Computed values

[r2SCAN+rVV10//rev-vdW-DF2] CH3CH2CH3 on Si-terminated TaSi2(10-12) (remark: the same calculation in rev-vdW-DF2 missed its lab check on binding energies): harmonic free energy of adsorption at 10 Pa (200 °C) = 0.73 eV, harmonic free energy of adsorption at 10 Pa (300 °C) = 0.93 eV, harmonic free energy of adsorption at 10 Pa (400 °C) = 1.13 eV
[r2SCAN+rVV10] clean surface of InGaZnO4 in the amorphous phase, surface Zn atom (bonded to 3 O, and to O of the adsorbate; 1.6 Å below the adsorbate-free surface's top heavy atom) beside intact adsorbed W(CO)6, adsorbed at a surface density of 0.86 × 10¹⁴ per cm² (remark: one small patch, and a learned potential made the glass; a bond of the surface opens): shortest bond length Zn-O = 1.91 Å, longest bond length Zn-O = 2.03 Å, bond length Zn-O (to the adsorbate) = 2.05 Å
[LAK] Ga1 Zr2 [I4/mcm], after r2SCAN structural relaxation: mean Fermi velocity = 4.25 ×10⁵ m/s
[TASK on r2SCAN geometries] β-phase Ga2O3 (C2/m) at a doping level of 1.6×10²¹ cm⁻³ (La substituting for 4.17% of the Ga atoms), neutral impurity under periodic boundary conditions, site surrounded by 6 O, site-symmetry group m (C_s), cell held at the undoped r2SCAN lattice, without spin-orbit coupling (remark: not checked against measurements): shift on doping of the lowest level into which the valence band edge splits = -0.067 eV, spectral weight of the lowest level into which the valence band edge splits = 8 %, shift on doping of the second-lowest level into which the valence band edge splits = 0.004 eV, spectral weight of the second-lowest level into which the valence band edge splits = 74 %
[PBE0-D3(BJ)] gas-phase reaction SiH3N(CH3)2 → SiHN(CH3)2 + H2 (remark: the same calculation in ωB97M-V missed its lab check on main-group barriers): activation enthalpy at 298 K (one step) = 241.6 kJ/mol, activation entropy at 298 K and 1 bar (one step) = 5 J/(mol K)
[r2SCAN + a Boltzmann size-effect model] Li1 Pd1 [P-6m2], monocrystalline with (11-20) top facet, current flow along [0001], zero surface specularity (remark: not checked against measurements; its bulk resistivity comes from a calculation that missed its lab check): thin-film resistivity at 295 K (5 nm thick) = 43.3 μΩ cm, thin-film resistivity at 295 K (10 nm thick) = 27.3 μΩ cm, thin-film resistivity at 295 K (20 nm thick) = 18.4 μΩ cm
[RPBE ΔSCF on r2SCAN+rVV10 geometries] TiN(111), with a full layer of O in the places of the next N, and H on one O in three, surface Ti atom (bonded to 3 O, and to O of the adsorbate; 0.6 Å above the adsorbate-free surface's top heavy atom) beside reacted O3 (split into O (on Ti) and O2 (on Ti)), coverage 1.08 per nm² (remark: its lab check passed, but had no case like this; an idealized termination; other products may be lower): core-level Ti 2p3/2 binding-energy shift (relative to the substrate's own line) = 1.26 eV
[scalar-relativistic PBE0] free pair of neutral indium and xenon atoms, lowest state found, referenced to the free atoms (remark: not checked against measurements): interaction energy (0.8 Å apart) = 756.7 eV, interaction energy (0.9 Å apart) = 483.2 eV, interaction energy (1 Å apart) = 308.6 eV, interaction energy (1.1 Å apart) = 200.0 eV, interaction energy (1.2 Å apart) = 132.8 eV, interaction energy (1.3 Å apart) = 90.24 eV
[r2SCAN] polar orthorhombic Hf0.5Zr0.5O2 whose cation sites are 12.5% La and 6.25% Si, with 3.12% of the O sites vacant to compensate, fully relaxed (zero stress), one Hf13Zr13La4Si2O62 SQS realization, single ferroelectric domain, Voigt axes 1 ∥ long lattice vector and 3 ∥ P counted from fluorite (remark: not checked against measurements; the polar phase is strongly distorted): elastic constant C44 = 57 GPa, elastic constant C55 = 47 GPa, elastic constant C66 = 53 GPa
[LAK ΔSCF on r2SCAN geometries] amorphous layers of HfO2 and SiO2 between TiN(001) contacts with 1.7 × 10¹⁴ cm⁻² of additional oxygen, Ti atom (bonded to 1 O at 2.05 Å and 5 N at 2.06 to 2.15 Å; in the electrode's outer plane against the amorphous HfO2) in a stack (remark: atoms' shifts narrowly missed their lab check; one small model of the interface): core-level Ti 2p3/2 binding energy (from the Fermi level, calibrated to one measured line) = 455.25 eV, core-level Ti 2p binding-energy shift (relative to the mean line inside the electrode) = 0.25 eV
[RPBE//rev-vdW-DF2] reaction RhCp(CO)2* + O* → RhCp(CO)* + CO2* on Rh(111) precovered with 5.1 O per nm², 1.57 nm² surface supercell (remark: the barrier may be too high, as the path starts above the reactants' lowest state; the clean surface's cell may differ in width): energy of the transition state less that on the clean surface, both relative to the gas = 1.22 eV
[r2SCAN ΔSCF on r2SCAN+rVV10 geometries] hydroxylated wurtzite ZnO(0001) surface with 5.6 OH per nm² in bridge sites, O atom (in C2F3O2; bonded to C, and to Zn of the surface; one of 2 alike) of the adsorbed product of the step OH* + CF3COOH → O2CCF3* + H2O, adsorbed at a surface density of 0.92 × 10¹⁴ per cm² (remark: its lab check passed, but had no case like this; the slab has an unscreened polarization field; the slab's own field lowers the top's lines by roughly 0.2 eV against the substrate's; the product may have lower forms): core-level O 1s binding energy (from the vacuum level of the adsorbate-free surface, calibrated to one measured line) = 535.71 eV, core-level O 1s binding-energy shift (relative to the substrate's own line) = 2.44 eV, initial-state part of the O 1s shift (relative to the substrate's own line) = 1.19 eV
[rev-vdW-DF2//r2SCAN+rVV10] clean Si(001)-(2×1), reaction H2O(g) → OH* + H* (dissociative adsorption) at neighbouring atoms of two dimers in one row (bare Ge and bare Ge), surface cell area 2.36 nm² (remark: not checked against measurements; a state with two lone dangling bonds may have a lower, spin-polarized form): reaction energy (from the separated reactants to the product) = -0.67 eV
[optB88-vdW//rev-vdW-DF2] CH2CNCH on the Al/Ir-terminated (110) surface of IrAl (remark: the same calculation in rev-vdW-DF2 missed its lab check): formation energy (against CH4(g), NH3(g) and H2(g)) = 4.19 eV
[PBEsol] vacancy-compensated Cr-doped Pca2₁ HfO2, Cr on 18.8% of cation sites and vacancies on 4.69% of O sites, fully relaxed (zero stress), one Hf26Cr6O61 SQS realization, single ferroelectric domain, Voigt axes 1 ∥ long lattice vector and 3 ∥ P counted from fluorite (remark: not checked against measurements): piezoelectric constant d33,f of a clamped film (along c) = -5.17 pm/V
[PBEsol ΔSCF on r2SCAN+rVV10 geometries] clean (110) surface of molybdenum, surface Mo atom (bonded to 10 Mo, and to S of the adsorbate; level with the adsorbate-free surface's top heavy atom; one of 3 alike) beside reacted SOCl2 (split into S (on Mo), O (on Mo) and 2 × Cl (on Mo)), adsorbed at a surface density of 0.89 × 10¹⁴ per cm² (remark: other products may be lower): core-level Mo 3d5/2 binding energy (from the Fermi level, calibrated to one measured line) = 227.77 eV, core-level Mo 3d5/2 binding-energy shift (relative to the substrate's own line) = -0.13 eV
[transition-state theory on optB88-vdW//r2SCAN+rVV10] amorphous Si3N4 with 4.3 NH2 and 4.3 NH per nm², reaction [C2F3O2]* + Hf(NMe2)4 → NMe2* + [C2F3O2]Hf(NMe2)3 (Hf(NMe2)4 = tetrakis(dimethylamido)hafnium) at a full inhibitor layer of CF3COOH (bound by CF3COOH + NH2* → C2O2F3* + NH3; 3.4 per nm²), 1.16 nm² cell, gas at 10 Pa (remark: not checked against measurements; an unconfirmed saddle; its edge-sharing tetrahedra may be unusually reactive; one patch of a glass that a learned potential made; the slab has a lower form; with estimated vibrations): log10 of the rate constant of the reaction from the adsorbed state in s⁻¹ (250 °C) = -16.9
[B2GP-PLYP-D3(BJ)//ωB97X-D3(BJ)] gas-phase dissociative ionization e⁻ + SiF2(SMe) → SiF(SMe)⁺ + F + 2 e⁻ (remark: not checked against measurements): thermochemical threshold energy at 0 K = 13.55 eV
[HSE06-D3(BJ)//r2SCAN+rVV10] 4H-SiC(0001), with one OH on each top Si atom, reaction O-H* + HfCl4 → O-HfCl3* + HCl (first ligand exchange), 0.98 nm² cell (remark: not checked against measurements; on the hexagonally stacked one of this polytype's two terraces): adsorption energy before reaction (negative if bound) = -1.27 eV, reaction energy (from the separated reactants to the separated products) = -1.19 eV, reaction energy (from the separated reactants to the adsorbed products, before desorption) = -1.58 eV, desorption energy of the gaseous product = 0.39 eV
[LDA] SrTiO3–LaAlO3 perovskite superlattice with (001) orientation, 2 and 2 cation planes in turn, stress-free, space group P4bm, pseudocubic axes a ≤ b, single domain at 0 K and fixed strain (remark: the same calculation in r2SCAN+rVV10 missed its lab check; omits the quantum motion that keeps real SrTiO3 non-polar): permittivity between fields of ±1 MV/cm (normal to the layers) = 30.2, polarization induced by 1 MV/cm (normal to the layers, in the stiffer sense) = 2.57 μC/cm², energy density stored at 1 MV/cm (normal to the layers, in the stiffer sense) = 1.28 J/cm³, polarization induced by 1 MV/cm (normal to the layers, in the softer sense) = 2.60 μC/cm², energy density stored at 1 MV/cm (normal to the layers, in the softer sense) = 1.30 J/cm³
[rev-vdW-DF2] elementary step C2H5* + O* → CH3CH* + OH* on Cu(111) (remark: not checked against measurements): reaction energy (each species adsorbed separately) = 0.07 eV
[r2SCAN+rVV10] F-terminated α-cristobalite SiO2(101) (4.9 F nm⁻²), etch step (*O)3SiF + HCl(g) → (*O)2SiClF + *OH (HCl breaking the Si-O back bond), 1.63 nm² supercell: highest occupied level of the slab (before the step, relative to vacuum) = -9.39 eV, lowest unoccupied level of the slab (before the step, relative to vacuum) = -2.33 eV, change in the cell's outward dipole (at the transition state, from the surface before the step) = -0.17 e Å
[rev-vdW-DF2] Ti(CH2)(CH3)Cp2 adsorbed on Al-terminated Al3Ti(110) (remark: this method missed its lab check): formation energy (against Ti(s), CH4(g) and H2(g)) = 10.73 eV
[r2SCAN] In2O3 in the amorphous phase, O atom (bonded to 5 In; to 4 In without the defect; 3.39 Å from the defect) at an O vacancy (charge +2; the missing O was bonded to 4 In; nearest metals In at 1.9 Å, In at 2.3 Å, In at 2.6 Å, In at 2.8 Å and In at 3.0 Å) (remark: not checked against measurements; a learned potential made the glass; without the cell's charged background, about 0.2 eV higher per unit of positive charge; with the core hole its sign may differ): initial-state O 1s binding-energy shift (relative to its element's mean in the defect-free film) = 0.19 eV, initial-state O 1s binding-energy shift (relative to the same atom without the defect) = 0.15 eV
[r2SCAN with HSE06 band edges] α-AlF3, interstitial nitrogen atom (remark: a lower state may be missing; the host's gap may be too narrow): transition level above valence band (+1/0) = 2.97 eV, transition level below conduction band (+1/0) = 7.54 eV, transition level above valence band (0/-1) = 7.06 eV, transition level below conduction band (0/-1) = 3.46 eV
[ωB97M-V/SMD//B3LYP-D4] second intermediate in the aqueous cleavage of the Si-Si bond of SiHF2-SiH3 (a cluster model of silicon) by OH⁻, 3 further explicit waters, etchant at 1 mol/L, associative path; at this point: with the bond broken and a new group on the center: intrinsic atomic orbital charge on the central Si = 1.80 e, intrinsic atomic orbital charge on the leaving Si = -0.29 e, Si-O Wiberg bond order (new bond) = 0.86
[HSE06 on r2SCAN+rVV10 geometries] the 180° domain wall on (11-20) in wurtzite Al0.250In0.750N, the armchair inversion boundary, one random arrangement of 240 sites (remark: not checked against measurements): wall energy = 256 mJ/m², mean barrier for the wall to move one step, held flat = 275 mJ/m²
[PBE0-D3(BJ)//ωB97X-D3(BJ)] gas-phase EI fragmentation pathway SiH3(NH2) + e⁻ → [SiH3]⁺ + NH2 + 2e⁻ (remark: not checked against measurements): thermochemical threshold energy at 0 K = 12.40 eV
[r2SCAN+rVV10] polar o-Hf0.5Zr0.5O2 with 6.25% of the cations replaced by Si, fully relaxed (zero stress), one Hf15Zr15Si2O64 SQS realization, single ferroelectric domain, Voigt axes 1 ∥ long lattice vector and 3 ∥ P counted from fluorite: clamped-ion piezoelectric constant e33 = 0.52 C/m², internal-strain part of the piezoelectric constant e33 = -2.30 C/m², clamped-ion elastic constant C33 = 457 GPa
[r2SCAN-D4//ωB97X-D3(BJ)] removal of one chlorine atom from an isolated TiCl(OH)2 molecule to leave Ti(OH)2 (remark: not checked against measurements): bond dissociation energy at 0 K = 4.97 eV
[scalar-relativistic ωB97M-V] free pair of neutral hydrogen and magnesium atoms, lowest-lying state found, classical elastic scattering, repulsive part of the interaction, vs. relative kinetic energy (remark: not checked against measurements): momentum-transfer cross section (at 100 eV) = 0.562 Å², momentum-transfer cross section (at 300 eV) = 0.205 Å², momentum-transfer cross section (at 1000 eV) = 0.0579 Å²
[HISS] wurtzite AlN [P63mc], Y on Al's site next to a vacancy of Al, net spin 1 μB at charge -2 and 0 μB at charge -3, in a metastable form at charge -3 (remark: such values missed their lab check): emission width at 0 K (electron capture at charge -2) = 0.52 eV